Within r2SCAN+rVV10, a slab model of the monoclinic Hf₀.₅Zr₀.₅O₂ (011) surface (P21/c, free-standing, 8 cation layers) (Hf/Zr alternating plane by plane, after adsorption of 1 HCl per side per 38 Å² cell) (remark: not checked against measurements; sensitive to the arrangement of H) is found to have an average bond distance in metal layer 7 counting from the face with the higher vacuum energy of 2.131 Å and an average bond distance in metal layer 8 counting from the face with the higher vacuum energy of 2.137 Å.